First-principles data

Mg4P6ON12 (space group No. 217) (300 K) was studied in r²SCAN, where its 50% quantile of the κL-weighted phonon frequency distribution for a 100 nm grain size equals 133 cm^-1 and its 90% quantile of the κL-weighted phonon frequency distribution for a 100 nm grain size equals 347 cm^-1. Within r²SCAN, cubic magnesium phosphide (600 K) is found to have a 50% quantile of the κL-weighted phonon frequency distribution for a 100 nm grain size of 72 cm^-1 and a 90% quantile of the κL-weighted phonon frequency distribution for a 100 nm grain size of 162 cm^-1. CaMg3(CO3)4 (space group No. 155) (600 K) was studied in r²SCAN, where its 50% quantile of the κL-weighted phonon frequency distribution for a 100 nm grain size equals 119 cm^-1. Within r²SCAN, BiAl(BO3)2 (space group No. 5) (300 K) is found to have a 90% quantile of the κL-weighted phonon frequency distribution for a 100 nm grain size of 293 cm^-1. Within r2SCAN+U, WP3O9 (space group Cc) (at 300 K) is found to have a 50% quantile of the κL-weighted phonon frequency distribution for a 100 nm grain size of 46 cm^-1. Ba3Co(CN)3 (space group No. 176) (300 K) was studied in r²SCAN, where its 90% quantile of the κL-weighted phonon frequency distribution for a 100 nm grain size equals 118 cm^-1. Within r²SCAN, AgS2O7 (space group P-1) (at 300 K) is found to have a 90% quantile of the κL-weighted phonon frequency distribution for a 100 nm grain size of 288 cm^-1. Mg3Si9B36C (space group No. 160) (600 K) was studied in r²SCAN, where its 50% quantile of the κL-weighted phonon frequency distribution for a 100 nm grain size equals 313 cm^-1 and its 90% quantile of the κL-weighted phonon frequency distribution for a 100 nm grain size equals 561 cm^-1. RbVO(PO4) (space group P212121) (at 600 K) was studied in r2SCAN+U, where its 90% quantile of the κL-weighted phonon frequency distribution for a 100 nm grain size equals 435 cm^-1. Within r²SCAN, BaZn(CN2)2 (space group No. 61) (300 K) is found to have a 50% quantile of the κL-weighted phonon frequency distribution for a 100 nm grain size of 41 cm^-1. Rb2LiVO4 (space group No. 36) (300 K) was studied in r²SCAN, where its 90% quantile of the κL-weighted phonon frequency distribution for a 100 nm grain size equals 316 cm^-1. Within r2SCAN+U, Ca3Mo2Si3O12 (space group No. 230) (300 K) is found to have a 50% quantile of the κL-weighted phonon frequency distribution for a 100 nm grain size of 96 cm^-1 and a 90% quantile of the κL-weighted phonon frequency distribution for a 100 nm grain size of 239 cm^-1.